Computed values

monoclinic Hf3Ti5Si8 (Pm), neutral vacant Ti site (VTi) (site 4 of 5), 32-atom cell, μ_i = μ_i(pure element) / PBEsol / formation energy E_f: 3.54 eV